HSE06 run on diamond-cubic germanium [Fd-3m], F_i–Al_Ge center, lowest-energy structure taken separately for each charge (remark: it may have changed its form) finished: ε(0/-2) − E_VBM at -2% (001) biaxial strain, lowest-energy orientation = 0.453 eV
HSE06 run on cubic diamond (carbon), N_C–Be_C center, lowest-energy structure taken separately for each charge (remark: a charge isn't stable at this strain) finished: ε(+1/0) − E_VBM at -2% (001) biaxial strain, lowest-energy orientation = -0.090 eV, ε(+1/0) − E_VBM at +2% (001) biaxial strain, lowest-energy orientation = -0.117 eV